1. MgTiPd2Bi2 (I-42d, #122): HSE06 computed smallest direct band-gap energy Eg,dir 0.21 eV, computed Eg (with SOC) 0.27 eV, computed direct gap Eg,dir with spin-orbit coupling included 0.27 eV
2. TlAuSnS3 (P21/m, #11): HSE06 computed smallest direct band-gap energy Eg,dir 1.83 eV, computed Eg (with SOC) 1.24 eV, computed direct gap Eg,dir with spin-orbit coupling included 1.71 eV
3. Ba3As2P (P-62m, #189): HSE06 computed smallest direct band-gap energy Eg,dir 1.13 eV, computed Eg (with SOC) 0.93 eV
4. Ba4YCo3O12 (Cm, #8): HSE06 computed smallest direct band-gap energy Eg,dir 1.73 eV